Computed values

We ran r²SCAN on Mg2Rh3Si (space group R-3m) and found that its K0 is 158 GPa.

When ScCr2Nb3O12 (space group P2/c) is calculated with r²SCAN, the K0 is 199 GPa.

When a RuP3(100) slab (space group Im-3) is calculated with r²SCAN, the work function φ is 5.1 eV.

We ran Boltzmann equation in PET-MAD, on a structure that the potential relaxed and DFT didn't on MgCd2As2O8 (space group P2_1/c) (temperature: 300) and found that its mean lattice thermal conductivity κL at 300 K (BTE, machine learning potential) is 1.06 W/(m K), its largest principal value of the lattice thermal conductivity tensor at 300 K (machine learning interatomic potential, phonon BTE) is 1.28 W/(m K), its smallest principal value of the MLIP-based BTE lattice thermal conductivity tensor at 300 K is 0.84 W/(m K), its ratio of κL along the most conductive direction to that along the least conductive at 300 K (Boltzmann transport, ML interatomic potential) is 1.52, its mean phonon thermal conductivity κph at 300 K for isotopically pure material (Boltzmann transport, machine-learned force field) is 1.06 W/(m K) and its phonon ⟨Γ/ω⟩ at 300 K (MLIP, BTE) is 5.12 %.